DFT results

formula; symmetry; case; method; remark; result
CoNi; P4/nmm; -; LDA; -; orbital contribution to the magnetic moment of the most magnetic element 0.071 μB
CrAl3; I4/mmm; +1% uniaxial strain along [001]; r²SCAN; "not the ground state; doubtful"; "orbital contribution to the magnetic moment of the most magnetic element -0.004 μB; elastic strain energy 0.892 meV per atom; uniaxial normal stress (compression negative) 1.899 GPa"
MnS2; #164; +3.6% biaxial strain in the (0001) plane, other dimensions held; rev-vdW-DF2; -; "orbital contribution to the magnetic moment of the most magnetic element 0.002 μB; elastic strain energy 17.76 meV per atom; half-trace of the in-plane stress tensor (compression negative) 4.907 GPa"
Fe5Al3; #229; -; r²SCAN; doubtful; orbital contribution to the magnetic moment of the most magnetic element 0.061 μB
AlCo3; #221; +1.5% biaxial strain in the (001) plane; LDA; -; orbital contribution to the magnetic moment of the most magnetic element 0.092 μB
NbFeIrNi; Pmmm; -4.5% biaxial strain in the (001) plane, other dimensions held; PBEsol; -; "orbital contribution to the magnetic moment of the most magnetic element 0.034 μB; elastic strain energy 102.1 meV per atom; half-trace of the in-plane stress tensor (compression negative) -29.25 GPa"
Fe2AuPdNi4; #123; -; LDA; -; "orbital contribution to the magnetic moment of the most magnetic element 0.074 μB; Poisson's ratio (Hill) 0.315; longitudinal sound velocity v_l (polycrystalline) 5.599 km s⁻¹; transverse elastic wave velocity in the polycrystal 2.909 km s⁻¹; Θ_D (elastic) 427.2 K"
MnCo2Al; #225; -0.75% biaxial strain in the (001) plane; LDA; -; orbital contribution to the magnetic moment of the most magnetic element 0.026 μB
FePt4Zn; #123; -; PBEsol; -; "orbital contribution to the magnetic moment of the most magnetic element 0.060 μB; Poisson's ratio (Hill) 0.337; longitudinal sound velocity v_l (polycrystalline) 4.494 km s⁻¹; transverse elastic wave velocity in the polycrystal 2.228 km s⁻¹; Θ_D (elastic) 307.9 K"
WFe2Pt; #119; -; PBEsol; -; "orbital contribution to the magnetic moment of the most magnetic element 0.077 μB; Voigt–Reuss–Hill shear modulus 123.2 GPa; E_VRH 320.7 GPa; elastic constant C11 356.8 GPa; elastic constant C12 235.3 GPa; elastic constant C13 212.7 GPa"
CrMn2Co; #225; +0.8% biaxial strain in the (110) plane; PBEsol; doubtful; "orbital contribution to the magnetic moment of the most magnetic element 0.013 μB; elastic strain energy 1.549 meV per atom; half-trace of the in-plane stress tensor (compression negative) 3.015 GPa"
CoNiAgCu; Pmm2; -; r²SCAN; -; "orbital contribution to the magnetic moment of the most magnetic element 0.095 μB; Poisson's ratio (Hill) 0.354; longitudinal sound velocity v_l (polycrystalline) 4.819 km s⁻¹; transverse elastic wave velocity in the polycrystal 2.290 km s⁻¹; Θ_D (elastic) 328.8 K"
CoPt3; #221; +0.5% uniaxial strain along [001]; WC; -; orbital contribution to the magnetic moment of the most magnetic element 0.057 μB
CoIr3; #139; on the lattice of CoPt3; r²SCAN; doubtful; orbital contribution to the magnetic moment of the most magnetic element 0.042 μB
Cr3Co; #223; -; r²SCAN; doubtful; orbital contribution to the magnetic moment of the most magnetic element 0.062 μB
Fe3Al; #225; +1% biaxial strain in the (111) plane; LDA; -; "orbital contribution to the magnetic moment of the most magnetic element 0.039 μB; elastic strain energy -0.491 meV per atom; half-trace of the in-plane stress tensor (compression negative) 1.288 GPa"
MnCo3Pd2Ni2; P-4m2; -; LDA; -; "orbital contribution to the magnetic moment of the most magnetic element 0.019 μB; Poisson's ratio (Hill) 0.303; longitudinal sound velocity v_l (polycrystalline) 5.841 km s⁻¹; transverse elastic wave velocity in the polycrystal 3.107 km s⁻¹; Θ_D (elastic) 458.8 K"
FeNi3; #139; on the lattice of FePd3; LDA; -; orbital contribution to the magnetic moment of the most magnetic element 0.090 μB
FePd2Ag; P4/mmm; -; N12; -; orbital contribution to the magnetic moment of the most magnetic element 0.075 μB
B2 MnPd; Pm-3m; +2.4% biaxial strain in the (001) plane, other dimensions held; WC; not the ground state; "orbital contribution to the magnetic moment of the most magnetic element 0.014 μB; half-trace of the in-plane stress tensor (compression negative) 6.237 GPa"
Lu2IrCo; #123; -; PBEsol; -; orbital contribution to the magnetic moment of the most magnetic element 0.032 μB
Mn4N; Pm-3m; +3% biaxial strain in the (110) plane; r²SCAN; doubtful; "orbital contribution to the magnetic moment of the most magnetic element 0.002 μB; elastic strain energy 14.89 meV per atom; half-trace of the in-plane stress tensor (compression negative) 6.162 GPa"
FePt2Ni; #123; -; PBEsol; -; orbital contribution to the magnetic moment of the most magnetic element 0.065 μB
MnFe5Al4; P4/mmm; -; r²SCAN; doubtful; orbital contribution to the magnetic moment of the most magnetic element 0.008 μB